Simulation summary

* tetragonal La₂RhCo₃As₄ (P-4m2, tetragonal), scandium-on-lanthanum substitution, 25% Sc doping: DFT (PBEsol) DOS within ~0.4 eV of E_F 0.598 states/eV per atom, spin polarization near the Fermi level 5.84 %, total spin moment per cell 1.299 Bohr magnetons, maximum atom-resolved spin moment 0.632 Bohr magnetons
* rhombohedral Sc₄Ru₃Ga (R-3m, rhombohedral), (10-10) surface, 3.9-Å-thick slab: r2SCAN meta-GGA surface formation energy 1.80 J m⁻²